Calculations on RuIr$_{2}$NiSi$_{8}$ [P2/m, no. 10] with r²SCAN yield a ΔH$_{f}$ of -0.43 eV per atom.
Calculations on PbSO3 [P21/m] with DFT-LDA yield a ΔH$_{f}$ of -1.61 eV per atom. Experimentally, PbSO3 (phase not stated) has a formation enthalpy of -669.9 kJ/mol (298 K).